When Sn3Sb (Pm) (on the lattice of Bi3Sb) is calculated with PBE, the mean density of states in a window of roughly ±0.2 eV centred on EF is 0.678 states/eV per atom.